First-principles data

When monoclinic O6 Si2 Zr1 (C2, monoclinic) is calculated with PBE, the ⟨d_NN⟩ (Zr site, 4-fold coordination) is 1.964 angstrom.
When monoclinic ordered ZrS₀.₂₅Se₁.₇₅ (C2, monoclinic) is calculated with r2SCAN, the ⟨d_NN⟩ (Zr site, 4-fold coordination) is 2.523 angstrom.